## Si2CN4 (Aea2), titanium replacing carbon
DFT-HSE06 results
remark: a charge may not be stable; a further charge may be stable; the carriers may be the host's own; this method missed its lab check
most positive thermodynamically stable charge state: 2 e
lowest stable charge state q: -4 e